HgInI (F-43m) by PBEsol (remark: without LO-TO splitting) => top optical phonon 73 cm⁻¹